Calculations on one impact of a neutral 15 eV He atom on clean W(100) surface (incident along the normal, on a line that passes 0.70 Å from W at the top and 1.57 Å from W 1.5 Å below the top, slab at 0 K, at the moment of the greatest force on the projectile) with RPBE on r2SCAN geometries (remark: not checked against measurements; one trajectory, not a mean) yield a potential energy with respect to the substrate at rest and the projectile at infinite separation of 10.42 eV.
With RPBE on r2SCAN geometries, we obtain for one impact of a neutral 25 eV Cl atom on p(2×2) asymmetric-dimer model of clean Si(100) (incidence: normal, aim offset: 0.1 Å from the highest Si, impact parameters: 0.10 Å (Si, top) and 1.82 Å (Si, 1.4 Å below top), slab: 0 K, frame: max. force on projectile) (remark: not checked against measurements; one trajectory, not a mean) a potential energy with respect to the substrate at rest and the projectile at infinite separation of 10.11 eV.
Calculations on one impact of a neutral 14 eV Ar atom on graphite(0001) (incident at 60° from the normal, on a line that passes 1.38 Å from C at the top and 1.31 Å from C at the top, slab at 0 K, at the moment of the greatest force on the projectile) with RPBE on r2SCAN geometries (remark: not checked against measurements; one trajectory, not a mean) yield a potential energy with respect to the substrate at rest and the projectile at infinite separation of 2.95 eV.
With RPBE on r2SCAN geometries, we obtain for one impact of a neutral 25 eV He atom on clean monoclinic HfO$_{2}$($\bar{1}$11) surface (incident along the normal, aimed at a point 0.1 Å from the highest Hf atom, on a line that passes 1.69 Å from O at the top and 0.10 Å from Hf 0.9 Å below the top, slab at 0 K, at the moment of the greatest force on the projectile) (remark: not checked against measurements; one trajectory, not a mean) a potential energy with respect to the substrate at rest and the projectile at infinite separation of 24.84 eV.
With r²SCAN, we obtain for one impact of a neutral 4 eV Xe atom on clean Pt(111) surface (polar angle of incidence 45°, impact parameters of 1.53 Å and 1.54 Å with respect to two first-layer Pt atoms, surface temperature 0 K, evaluated when the force on the projectile peaks) (remark: not checked against measurements; one trajectory, not a mean) a potential energy with respect to the substrate at rest and the projectile at infinite separation of 1.57 eV.
Calculations on one impact of a neutral 25 eV H atom on 1L-MoS$_{2}$ (incident along the normal, on a line that passes 1.44 Å from S at the top and 1.89 Å from S at the top, slab at 0 K, at the moment of the greatest force on the projectile) with r2SCAN+rVV10 on r2SCAN geometries (remark: not checked against measurements; one trajectory, not a mean) yield a potential energy with respect to the substrate at rest and the projectile at infinite separation of 0.49 eV.
Calculations on one impact of a neutral 25 eV Ar atom on bare Si0.5Ge0.5(100), with buckled dimers (p(2×2)) (incident along the normal, aimed at a point 0.1 Å from the highest atom, which is Ge, on a line that passes 0.09 Å from Ge at the top and 1.84 Å from Ge 1.7 Å below the top, slab at 0 K, at the moment of the greatest force on the projectile) with RPBE on r2SCAN geometries (remark: not checked against measurements; one trajectory, not a mean) yield a potential energy with respect to the substrate at rest and the projectile at infinite separation of 16.24 eV.
With RPBE on r2SCAN geometries, we obtain for one impact of a neutral 25 eV Ne atom on bare Cu(111) (incident along the normal, aimed at a point 0.1 Å from the highest Cu atom, on a line that passes 0.10 Å from Cu at the top and 1.36 Å from Cu 2.1 Å below the top, slab at 0 K, at the moment of the greatest force on the projectile) (remark: not checked against measurements; the pseudopotentials make the closest collision's repulsion too low; one trajectory, not a mean) a potential energy with respect to the substrate at rest and the projectile at infinite separation of 20.14 eV.
Calculations on one impact of a neutral 50 eV Ar atom on amorphous SiO2 with 1.4 free OH per nm² (incident at 75° from the normal, on a line that passes 1.57 Å from O 0.6 Å below the top and 1.87 Å from O 0.4 Å below the top, slab at 0 K, at the moment of the greatest force on the projectile) with r²SCAN (remark: not checked against measurements; one trajectory, not a mean; a learned potential made the glass) yield a potential energy with respect to the substrate at rest and the projectile at infinite separation of 5.33 eV.